Relaxed structures from a DFT study of InMe3 adsorbed on Ge(100)-(2×1), with one SH and one H on each dimer, and every SH on the same side of the row

They can include metastable forms and reference structures, such as a clean host or a free molecule. Learned potentials proposed many of the starting structures, and made any amorphous part.

A slab (C3Ge56H33InS4), relaxed in r2SCAN+rVV10 with the first 32 atoms held:
97
Lattice="11.3135 0 0 0 11.3135 0 0 0 33" pbc="T T F"
H 3.677 0.849 5.008
H 9.332 0.846 5.002
H 4.809 1.98 5.006
H 10.468 1.982 5.001
H 0.847 3.673 5.001
H 6.505 3.678 5.008
H 1.982 4.81 5.002
H 7.637 4.81 5.006
H 3.675 6.502 5
H 9.333 6.506 5.008
H 4.812 7.638 5.001
H 10.465 7.64 5.005
H 0.85 9.334 5.009
H 6.503 9.33 5.001
H 1.98 10.467 5.006
H 7.641 10.466 5
Ge 2.828 0 5.938
Ge 8.485 0 5.938
Ge 0 2.828 5.938
Ge 5.657 2.828 5.938
Ge 2.828 5.657 5.938
Ge 8.485 5.657 5.938
Ge 0 8.485 5.938
Ge 5.657 8.485 5.938
Ge 1.414 1.414 7.353
Ge 7.071 1.414 7.353
Ge 4.243 4.243 7.353
Ge 9.899 4.243 7.353
Ge 1.414 7.071 7.353
Ge 7.071 7.071 7.353
Ge 4.243 9.899 7.353
Ge 9.899 9.899 7.353
Ge 11.291 0.022 8.762
Ge 2.808 2.848 8.762
Ge 8.509 2.806 8.756
Ge 0.022 5.634 8.757
Ge 5.634 5.68 8.761
Ge 2.849 8.465 8.757
Ge 8.461 8.509 8.761
Ge 5.678 11.292 8.757
Ge 4.246 1.411 10.091
Ge 7.075 4.242 10.082
Ge 9.901 7.072 10.081
Ge 1.416 9.9 10.088
Ge 9.899 1.417 10.256
Ge 1.412 4.242 10.253
Ge 4.237 7.073 10.253
Ge 7.067 9.903 10.256
Ge 5.674 2.818 11.449
Ge 8.496 5.65 11.445
Ge 0.006 8.477 11.446
Ge 2.838 11.303 11.458
Ge 8.477 0.011 11.714
Ge 11.309 2.835 11.717
Ge 2.817 5.664 11.711
Ge 5.642 8.494 11.713
Ge 1.492 1.331 12.995
Ge 6.993 1.496 13.03
Ge 4.327 4.168 12.977
Ge 9.821 4.329 13.019
Ge 7.148 6.996 12.977
Ge 1.329 7.153 13.018
Ge 9.977 9.824 12.979
Ge 4.158 9.978 13.035
Ge 3.372 2.298 14.242
Ge 6.207 5.118 14.245
Ge 9.008 7.966 14.242
Ge 5.152 0.508 14.301
Ge 7.983 3.346 14.296
Ge 10.785 6.186 14.286
Ge 2.295 9.001 14.296
Ge 0.517 10.789 14.263
H 5.546 0.124 15.725
H 8.363 3.011 15.741
H 11.142 5.83 15.735
H 2.65 8.596 15.733
H 5.066 6.851 15.993
S 11.215 0.306 16.247
S 2.621 3.059 16.255
H 3.544 4.048 16.338
S 8.411 8.742 16.262
S 5.66 5.701 16.367
H 5.919 2.645 16.515
H 3.063 10.939 16.575
H 7.837 7.587 16.66
H 10.7 10.464 16.713
C 6.013 2.3 17.549
H 6.766 1.509 17.564
H 4.324 10.203 17.574
C 3.468 10.882 17.588
In 4.061 1.57 18.227
H 6.37 3.136 18.153
H 2.69 10.465 18.23
H 1.99 2.388 19.841
C 3.067 2.559 19.885
H 3.255 3.633 19.869
H 3.435 2.165 20.834

A slab (C3Ge56H33InS4), relaxed in r2SCAN+rVV10 with the first 32 atoms held:
97
Lattice="11.3135 0 0 0 11.3135 0 0 0 33" pbc="T T F"
H 3.677 0.849 5.008
H 9.332 0.846 5.002
H 4.809 1.98 5.006
H 10.468 1.982 5.001
H 0.847 3.673 5.001
H 6.505 3.678 5.008
H 1.982 4.81 5.002
H 7.637 4.81 5.006
H 3.675 6.502 5
H 9.333 6.506 5.008
H 4.812 7.638 5.001
H 10.465 7.64 5.005
H 0.85 9.334 5.009
H 6.503 9.33 5.001
H 1.98 10.467 5.006
H 7.641 10.466 5
Ge 2.828 0 5.938
Ge 8.485 0 5.938
Ge 0 2.828 5.938
Ge 5.657 2.828 5.938
Ge 2.828 5.657 5.938
Ge 8.485 5.657 5.938
Ge 0 8.485 5.938
Ge 5.657 8.485 5.938
Ge 1.414 1.414 7.353
Ge 7.071 1.414 7.353
Ge 4.243 4.243 7.353
Ge 9.899 4.243 7.353
Ge 1.414 7.071 7.353
Ge 7.071 7.071 7.353
Ge 4.243 9.899 7.353
Ge 9.899 9.899 7.353
Ge 11.29 0.024 8.761
Ge 8.509 2.806 8.757
Ge 2.805 2.851 8.761
Ge 0.019 5.637 8.758
Ge 5.638 5.678 8.762
Ge 2.849 8.466 8.757
Ge 8.463 8.506 8.762
Ge 5.678 11.289 8.756
Ge 4.241 1.408 10.081
Ge 7.079 4.242 10.086
Ge 9.9 7.071 10.091
Ge 1.415 9.902 10.084
Ge 9.897 1.419 10.258
Ge 1.408 4.244 10.253
Ge 4.243 7.075 10.25
Ge 7.067 9.899 10.255
Ge 5.669 2.812 11.438
Ge 0.009 8.484 11.449
Ge 8.497 5.648 11.46
Ge 2.832 11.309 11.453
Ge 8.476 0.005 11.712
Ge 11.307 2.837 11.722
Ge 2.819 5.669 11.702
Ge 5.65 8.49 11.717
Ge 1.492 1.338 12.997
Ge 6.991 1.495 13.02
Ge 4.312 4.153 12.957
Ge 9.822 4.327 13.04
Ge 7.153 6.995 12.997
Ge 1.34 7.162 13.014
Ge 9.979 9.829 12.988
Ge 4.154 9.976 13.02
Ge 6.177 5.109 14.223
Ge 5.142 0.506 14.286
Ge 3.377 2.291 14.25
Ge 7.971 3.335 14.298
Ge 10.814 6.186 14.295
Ge 9.027 7.961 14.258
Ge 2.297 9.017 14.29
Ge 0.522 10.798 14.271
H 5.484 0.145 15.737
H 8.336 2.939 15.728
H 11.214 5.844 15.734
H 2.666 8.645 15.733
S 5.381 5.853 16.229
S 11.26 0.212 16.305
S 2.757 2.979 16.313
H 4.42 4.895 16.317
S 8.418 8.779 16.262
H 8.811 5.461 16.465
H 10.495 10.446 16.575
H 5.931 2.482 16.711
H 8.261 7.582 16.86
H 3.637 2.195 16.963
C 8.879 5.157 17.514
H 9.573 4.315 17.554
C 6.286 2.511 17.745
H 7.127 1.819 17.822
H 9.311 5.981 18.085
In 6.904 4.551 18.24
H 5.487 2.161 18.401
H 6.11 6.714 19.743
H 4.883 5.443 19.885
C 5.955 5.641 19.859
H 6.379 5.336 20.817

A slab (C3Ge56H33InS4), relaxed in r2SCAN+rVV10 with the first 32 atoms held:
97
Lattice="11.3135 0 0 0 11.3135 0 0 0 33" pbc="T T F"
H 3.677 0.849 5.008
H 9.332 0.846 5.002
H 4.809 1.98 5.006
H 10.468 1.982 5.001
H 0.847 3.673 5.001
H 6.505 3.678 5.008
H 1.982 4.81 5.002
H 7.637 4.81 5.006
H 3.675 6.502 5
H 9.333 6.506 5.008
H 4.812 7.638 5.001
H 10.465 7.64 5.005
H 0.85 9.334 5.009
H 6.503 9.33 5.001
H 1.98 10.467 5.006
H 7.641 10.466 5
Ge 2.828 0 5.938
Ge 8.485 0 5.938
Ge 0 2.828 5.938
Ge 5.657 2.828 5.938
Ge 2.828 5.657 5.938
Ge 8.485 5.657 5.938
Ge 0 8.485 5.938
Ge 5.657 8.485 5.938
Ge 1.414 1.414 7.353
Ge 7.071 1.414 7.353
Ge 4.243 4.243 7.353
Ge 9.899 4.243 7.353
Ge 1.414 7.071 7.353
Ge 7.071 7.071 7.353
Ge 4.243 9.899 7.353
Ge 9.899 9.899 7.353
Ge 11.291 0.022 8.762
Ge 8.509 2.804 8.756
Ge 2.804 2.853 8.761
Ge 0.023 5.634 8.757
Ge 5.634 5.679 8.76
Ge 2.847 8.467 8.757
Ge 8.465 8.506 8.762
Ge 5.678 11.293 8.756
Ge 4.241 1.414 10.082
Ge 7.071 4.237 10.079
Ge 9.907 7.07 10.087
Ge 1.415 9.901 10.091
Ge 9.897 1.414 10.257
Ge 1.409 4.244 10.258
Ge 4.237 7.074 10.251
Ge 7.073 9.905 10.251
Ge 5.665 2.818 11.445
Ge 8.498 5.638 11.439
Ge 2.835 -0.001 11.453
Ge 0.011 8.477 11.459
Ge 8.477 0.006 11.719
Ge 11.304 2.831 11.72
Ge 2.817 5.669 11.713
Ge 5.647 8.499 11.701
Ge 1.492 1.336 12.998
Ge 6.983 1.492 13.022
Ge 4.311 4.159 12.975
Ge 9.814 4.321 13.027
Ge 7.143 6.985 12.956
Ge 1.334 7.154 13.036
Ge 9.983 9.825 12.996
Ge 4.168 9.989 13.016
Ge 6.191 5.115 14.23
Ge 9.005 7.943 14.223
Ge 5.125 0.532 14.291
Ge 3.348 2.312 14.267
Ge 7.962 3.337 14.295
Ge 10.798 6.163 14.298
Ge 2.323 9.014 14.29
Ge 0.534 10.789 14.273
H 5.492 0.165 15.735
H 8.3 2.969 15.743
H 11.176 5.768 15.724
H 2.73 8.659 15.727
H 4.531 6.405 15.947
S 8.203 8.72 16.214
S 11.266 0.284 16.275
S 2.664 2.956 16.297
S 5.618 5.715 16.345
H 7.254 7.757 16.327
H 3.723 3.774 16.486
H 0.33 8.254 16.469
H 8.68 5.402 16.559
H 10.92 10.406 16.799
C 0.377 7.948 17.52
C 9.015 5.357 17.6
H 1.065 7.101 17.573
H 9.82 4.622 17.655
H 0.8 8.773 18.097
H 8.18 5.012 18.21
In 9.702 7.342 18.21
H 8.949 9.462 19.796
H 7.676 8.229 19.851
C 8.755 8.391 19.857
H 9.146 8.028 20.808

A slab (C3Ge56H33InS4), relaxed in r2SCAN+rVV10 with the first 32 atoms held:
97
Lattice="11.3135 0 0 0 11.3135 0 0 0 33" pbc="T T F"
H 3.677 0.849 5.008
H 9.332 0.846 5.002
H 4.809 1.98 5.006
H 10.468 1.982 5.001
H 0.847 3.673 5.001
H 6.505 3.678 5.008
H 1.982 4.81 5.002
H 7.637 4.81 5.006
H 3.675 6.502 5
H 9.333 6.506 5.008
H 4.812 7.638 5.001
H 10.465 7.64 5.005
H 0.85 9.334 5.009
H 6.503 9.33 5.001
H 1.98 10.467 5.006
H 7.641 10.466 5
Ge 2.828 0 5.938
Ge 8.485 0 5.938
Ge 0 2.828 5.938
Ge 5.657 2.828 5.938
Ge 2.828 5.657 5.938
Ge 8.485 5.657 5.938
Ge 0 8.485 5.938
Ge 5.657 8.485 5.938
Ge 1.414 1.414 7.353
Ge 7.071 1.414 7.353
Ge 4.243 4.243 7.353
Ge 9.899 4.243 7.353
Ge 1.414 7.071 7.353
Ge 7.071 7.071 7.353
Ge 4.243 9.899 7.353
Ge 9.899 9.899 7.353
Ge 11.293 0.019 8.762
Ge 8.506 2.806 8.757
Ge 2.807 2.853 8.761
Ge 0.024 5.634 8.756
Ge 5.632 5.679 8.761
Ge 2.848 8.464 8.757
Ge 8.465 8.507 8.761
Ge 5.676 11.296 8.758
Ge 4.245 1.42 10.09
Ge 7.069 4.24 10.085
Ge 9.91 7.074 10.084
Ge 1.419 9.898 10.09
Ge 7.067 9.901 10.249
Ge 9.898 1.416 10.252
Ge 1.413 4.245 10.255
Ge 4.234 7.07 10.253
Ge 8.5 5.647 11.436
Ge 5.665 2.825 11.463
Ge 0.017 8.474 11.46
Ge 2.84 11.309 11.451
Ge 8.476 0.005 11.705
Ge 11.312 2.83 11.711
Ge 2.814 5.667 11.722
Ge 5.641 8.495 11.704
Ge 1.495 1.335 12.99
Ge 6.987 1.479 13.024
Ge 4.304 4.163 13.004
Ge 9.822 4.321 13.007
Ge 7.155 7.003 12.963
Ge 1.336 7.151 13.049
Ge 9.976 9.827 12.978
Ge 4.162 9.982 13.02
Ge 6.219 5.117 14.213
Ge 9.028 7.953 14.234
Ge 5.129 0.519 14.294
Ge 3.352 2.297 14.27
Ge 7.975 3.333 14.27
Ge 10.78 6.165 14.288
Ge 2.303 9.026 14.29
Ge 0.521 10.795 14.255
H 5.492 0.151 15.74
H 8.319 3.01 15.73
H 11.078 5.799 15.744
H 2.69 8.698 15.737
H 5.99 7.112 16.073
H 2.15 6.245 16.214
S 11.281 0.25 16.28
S 2.683 2.915 16.318
S 8.509 8.733 16.284
H 3.469 4.008 16.351
S 5.904 5.803 16.374
H 10.646 10.431 16.648
H 8.369 7.52 16.849
H 4.791 8.973 17.238
C 1.958 6.394 17.279
H 1.353 7.297 17.386
H 1.389 5.537 17.643
C 4.836 8.557 18.247
In 3.851 6.612 18.34
H 5.881 8.492 18.552
H 4.329 9.257 18.915
H 4.261 4.079 19.323
C 4.47 5.068 19.732
H 5.534 5.141 19.955
H 3.915 5.169 20.667

A slab (C3Ge56H33InS4), relaxed in r2SCAN+rVV10 with the first 32 atoms held:
97
Lattice="11.3135 0 0 0 11.3135 0 0 0 33" pbc="T T F"
H 3.677 0.849 5.008
H 9.332 0.846 5.002
H 4.809 1.98 5.006
H 10.468 1.982 5.001
H 0.847 3.673 5.001
H 6.505 3.678 5.008
H 1.982 4.81 5.002
H 7.637 4.81 5.006
H 3.675 6.502 5
H 9.333 6.506 5.008
H 4.812 7.638 5.001
H 10.465 7.64 5.005
H 0.85 9.334 5.009
H 6.503 9.33 5.001
H 1.98 10.467 5.006
H 7.641 10.466 5
Ge 2.828 0 5.938
Ge 8.485 0 5.938
Ge 0 2.828 5.938
Ge 5.657 2.828 5.938
Ge 2.828 5.657 5.938
Ge 8.485 5.657 5.938
Ge 0 8.485 5.938
Ge 5.657 8.485 5.938
Ge 1.414 1.414 7.353
Ge 7.071 1.414 7.353
Ge 4.243 4.243 7.353
Ge 9.899 4.243 7.353
Ge 1.414 7.071 7.353
Ge 7.071 7.071 7.353
Ge 4.243 9.899 7.353
Ge 9.899 9.899 7.353
Ge 11.29 0.022 8.761
Ge 8.507 2.806 8.758
Ge 2.809 2.851 8.76
Ge 0.022 5.634 8.757
Ge 5.636 5.676 8.762
Ge 2.848 8.465 8.756
Ge 8.462 8.509 8.76
Ge 5.678 11.293 8.758
Ge 4.245 1.414 10.088
Ge 7.072 4.237 10.09
Ge 9.901 7.072 10.081
Ge 1.413 9.898 10.085
Ge 4.239 7.073 10.249
Ge 9.896 1.415 10.255
Ge 1.415 4.244 10.252
Ge 7.07 9.902 10.255
Ge 8.493 5.654 11.445
Ge 0.005 8.476 11.449
Ge 2.831 11.309 11.447
Ge 5.67 2.813 11.461
Ge 8.482 0.002 11.718
Ge 0.001 2.83 11.708
Ge 2.824 5.666 11.711
Ge 5.643 8.493 11.708
Ge 1.483 1.323 12.992
Ge 6.99 1.476 13.039
Ge 4.314 4.162 12.991
Ge 9.833 4.329 13.005
Ge 7.148 7.003 12.985
Ge 1.333 7.152 13.02
Ge 9.993 9.828 12.991
Ge 4.159 9.985 13.013
Ge 3.353 2.292 14.246
Ge 6.213 5.105 14.231
Ge 9.015 7.964 14.245
Ge 5.126 0.513 14.299
Ge 7.984 3.346 14.259
Ge 10.788 6.184 14.283
Ge 2.295 9.023 14.274
Ge 0.522 10.79 14.284
H 5.458 0.135 15.744
H 8.346 3.046 15.718
H 11.144 5.825 15.734
H 2.676 8.643 15.718
H 10.41 0.708 15.935
C 11.251 0.024 16.088
H 4.911 6.479 16.213
S 2.611 2.885 16.281
S 8.411 8.668 16.291
S 5.817 5.505 16.424
H 0.756 0.526 16.605
H 3.757 3.499 16.642
H 7.765 7.523 16.599
H 10.918 10.464 16.648
H 10.778 3.404 16.819
S 7.484 1.141 17.635
C 10.457 3.439 17.861
H 9.64 4.157 17.949
H 7.387 11.197 18.099
In 9.761 1.488 18.445
H 11.3 3.767 18.468
H 10.112 10.243 19.259
H 0.281 11.154 19.63
C 10.506 11.182 19.645
H 10.171 11.305 20.675

A slab (C3Ge56H33InS4), relaxed in r2SCAN+rVV10 with the first 32 atoms held:
97
Lattice="11.3135 0 0 0 11.3135 0 0 0 33" pbc="T T F"
H 3.677 0.849 5.008
H 9.332 0.846 5.002
H 4.809 1.98 5.006
H 10.468 1.982 5.001
H 0.847 3.673 5.001
H 6.505 3.678 5.008
H 1.982 4.81 5.002
H 7.637 4.81 5.006
H 3.675 6.502 5
H 9.333 6.506 5.008
H 4.812 7.638 5.001
H 10.465 7.64 5.005
H 0.85 9.334 5.009
H 6.503 9.33 5.001
H 1.98 10.467 5.006
H 7.641 10.466 5
Ge 2.828 0 5.938
Ge 8.485 0 5.938
Ge 0 2.828 5.938
Ge 5.657 2.828 5.938
Ge 2.828 5.657 5.938
Ge 8.485 5.657 5.938
Ge 0 8.485 5.938
Ge 5.657 8.485 5.938
Ge 1.414 1.414 7.353
Ge 7.071 1.414 7.353
Ge 4.243 4.243 7.353
Ge 9.899 4.243 7.353
Ge 1.414 7.071 7.353
Ge 7.071 7.071 7.353
Ge 4.243 9.899 7.353
Ge 9.899 9.899 7.353
Ge 11.293 0.021 8.755
Ge 8.499 2.813 8.762
Ge 2.81 2.854 8.761
Ge 0.031 5.632 8.758
Ge 5.634 5.675 8.762
Ge 2.852 8.454 8.759
Ge 8.464 8.504 8.754
Ge 5.672 11.303 8.761
Ge 4.251 1.437 10.101
Ge 7.053 4.236 10.104
Ge 9.909 7.072 10.076
Ge 1.42 9.897 10.075
Ge 9.909 1.426 10.242
Ge 7.06 9.89 10.235
Ge 1.434 4.255 10.262
Ge 4.224 7.042 10.262
Ge 8.503 5.647 11.435
Ge 0.018 8.475 11.442
Ge 2.837 11.309 11.431
Ge 5.624 2.866 11.513
Ge 8.474 0.007 11.662
Ge 0.023 2.837 11.701
Ge 5.635 8.472 11.687
Ge 2.828 5.648 11.782
Ge 9.964 9.841 12.935
Ge 1.525 1.349 12.978
Ge 6.998 1.468 12.974
Ge 9.846 4.325 12.997
Ge 7.147 6.994 12.965
Ge 4.161 9.966 12.985
Ge 1.326 7.163 13.05
Ge 4.267 4.146 13.169
Ge 5.163 0.482 14.238
Ge 8.02 3.285 14.23
Ge 6.286 5.078 14.237
Ge 9.016 7.979 14.2
Ge 0.488 10.831 14.209
Ge 10.761 6.196 14.287
Ge 2.271 9.074 14.256
Ge 3.362 2.198 14.363
H 5.554 0.077 15.671
H 8.357 2.957 15.692
H 2.635 8.791 15.725
H 11.006 5.875 15.764
H 2.429 6.797 15.875
S 2.575 5.469 16.009
S 11.205 0.25 16.241
C 2.903 2.28 16.268
H 6.439 6.995 16.269
S 8.505 8.754 16.275
H 1.981 2.833 16.43
S 6.439 5.663 16.472
H 10.385 10.516 16.484
H 2.782 1.254 16.617
H 3.716 2.752 16.818
H 8.847 7.619 16.912
H 4.542 8.453 17.449
In 4.108 5.804 17.934
C 4.267 7.918 18.359
H 5.084 3.378 18.741
H 3.309 8.304 18.709
H 5.022 8.11 19.122
H 3.392 3.514 19.247
C 4.338 4.048 19.169
H 4.666 4.335 20.168

A slab (C3Ge56H33InS4), relaxed in r2SCAN+rVV10 with the first 32 atoms held:
97
Lattice="11.3135 0 0 0 11.3135 0 0 0 33" pbc="T T F"
H 3.677 0.849 5.008
H 9.332 0.846 5.002
H 4.809 1.98 5.006
H 10.468 1.982 5.001
H 0.847 3.673 5.001
H 6.505 3.678 5.008
H 1.982 4.81 5.002
H 7.637 4.81 5.006
H 3.675 6.502 5
H 9.333 6.506 5.008
H 4.812 7.638 5.001
H 10.465 7.64 5.005
H 0.85 9.334 5.009
H 6.503 9.33 5.001
H 1.98 10.467 5.006
H 7.641 10.466 5
Ge 2.828 0 5.938
Ge 8.485 0 5.938
Ge 0 2.828 5.938
Ge 5.657 2.828 5.938
Ge 2.828 5.657 5.938
Ge 8.485 5.657 5.938
Ge 0 8.485 5.938
Ge 5.657 8.485 5.938
Ge 1.414 1.414 7.353
Ge 7.071 1.414 7.353
Ge 4.243 4.243 7.353
Ge 9.899 4.243 7.353
Ge 1.414 7.071 7.353
Ge 7.071 7.071 7.353
Ge 4.243 9.899 7.353
Ge 9.899 9.899 7.353
Ge 11.288 0.022 8.759
Ge 8.504 2.809 8.757
Ge 2.809 2.85 8.761
Ge 0.021 5.637 8.759
Ge 5.636 5.677 8.762
Ge 2.852 8.46 8.754
Ge 8.463 8.51 8.762
Ge 5.679 11.292 8.758
Ge 4.251 1.418 10.088
Ge 7.074 4.242 10.092
Ge 9.899 7.072 10.087
Ge 1.413 9.893 10.075
Ge 9.89 1.415 10.251
Ge 1.415 4.246 10.252
Ge 4.245 7.074 10.254
Ge 7.066 9.901 10.258
Ge 0.008 8.48 11.449
Ge 2.837 11.298 11.43
Ge 5.671 2.82 11.465
Ge 8.487 5.66 11.454
Ge 8.469 0.011 11.719
Ge 11.301 2.837 11.699
Ge 2.831 5.66 11.713
Ge 5.658 8.483 11.719
Ge 1.484 1.326 12.953
Ge 4.354 4.19 13
Ge 9.812 4.318 13.007
Ge 7.135 6.973 13.014
Ge 1.346 7.155 13.016
Ge 9.971 9.825 12.984
Ge 4.157 9.977 13.006
Ge 6.994 1.502 13.052
Ge 3.347 2.304 14.197
Ge 9.038 7.939 14.24
Ge 0.52 10.8 14.246
Ge 5.116 0.513 14.286
Ge 7.969 3.371 14.303
Ge 6.186 5.138 14.338
Ge 10.805 6.165 14.263
Ge 2.297 9.022 14.279
H 5.424 0.117 15.735
H 8.408 2.996 15.724
H 11.144 5.823 15.724
H 2.663 8.664 15.729
C 5.657 5.719 16.138
H 4.831 6.427 16.06
S 2.531 2.976 16.229
H 3.145 4.172 16.237
S 11.296 0.278 16.267
S 8.6 8.633 16.347
H 6.001 2.552 16.514
H 6.498 6.22 16.617
H 10.652 10.467 16.646
H 5.353 4.87 16.748
H 8.866 7.448 16.923
H 6.623 1.351 17.65
C 6.097 2.303 17.573
H 6.693 3.079 18.057
H 2.866 11.118 18.364
In 4.124 2.223 18.469
C 2.89 0.586 19.123
H 1.875 0.94 19.294
S 3.66 4.45 19.406
H 2.46 4.115 19.909
H 3.281 0.166 20.05

The free adsorbate (C3H9In), relaxed in r2SCAN+rVV10:
13
C3H9In
In -0.008 0.006 0.016
C -1.124 1.081 1.533
H -2.188 0.852 1.483
H -0.983 2.157 1.438
H -0.763 0.782 2.52
C -0.723 -1.896 -0.745
H -1.476 -2.337 -0.093
H 0.102 -2.598 -0.864
H -1.171 -1.745 -1.73
C 1.841 0.82 -0.774
H 2.618 0.055 -0.792
H 1.683 1.151 -1.802
H 2.193 1.67 -0.19
